{"compound": "AgAl3", "space_group": "Cmmm", "system": "on the lattice of CuAl3", "method": "DFT (PBE)", "density of states within about 0.2 eV of the Fermi level [states/eV per atom]": 0.344}
{"compound": "rock salt lanthanum monosulfide", "space_group": "Fm-3m", "method": "r2SCAN meta-GGA", "density of states within about 0.2 eV of the Fermi level [states/eV per atom]": 0.560, "mean Fermi velocity [10⁵ m/s]": 7.147, "shear modulus (Hill average) [GPa]": 42.46, "Young's modulus (Hill average) [GPa]": 109.1, "elastic constant C11 [GPa]": 202.3, "elastic constant C12 [GPa]": 25.74}
{"compound": "Lu", "space_group": "P63/mmc", "method": "DFT (PBEsol)", "density of states within about 0.2 eV of the Fermi level [states/eV per atom]": 1.586, "mean Fermi velocity [10⁵ m/s]": 3.337, "Drude plasma energy (mean over directions) [eV]": 4.417, "Drude plasma energy (in the basal plane) [eV]": 3.733, "Drude plasma energy (along c) [eV]": 5.537, "resistivity times mean free path, ρλ (mean over directions) [10⁻¹⁶ Ω m²]": 9.336}
{"compound": "SnGe", "space_group": "F-43m", "system": "+3% biaxial strain in the (001) plane, other dimensions held", "method": "r2SCAN meta-GGA", "density of states within about 0.2 eV of the Fermi level [states/eV per atom]": 0.032, "energy relative to the unstrained cell [meV/atom]": 18.11, "mean in-plane stress, positive in tension [GPa]": 3.253}
{"compound": "Ti2CSn MAX phase", "system": "+1% uniaxial strain along [0001]", "method": "PW91", "density of states within about 0.2 eV of the Fermi level [states/eV per atom]": 0.470}
{"compound": "AlB2-type scandium diboride", "system": "+1.5% shear strain between [11-20] and [0001]", "method": "DFT (PBE)", "density of states within about 0.2 eV of the Fermi level [states/eV per atom]": 0.304, "mean Fermi velocity [10⁵ m/s]": 6.027}
{"compound": "B3AlP4", "space_group": "P3m1", "method": "rSCAN", "density of states within about 0.2 eV of the Fermi level [states/eV per atom]": 0.091}
{"compound": "Ti3AlC", "space_group": "Pm-3m", "method": "r2SCAN meta-GGA", "density of states within about 0.2 eV of the Fermi level [states/eV per atom]": 0.565}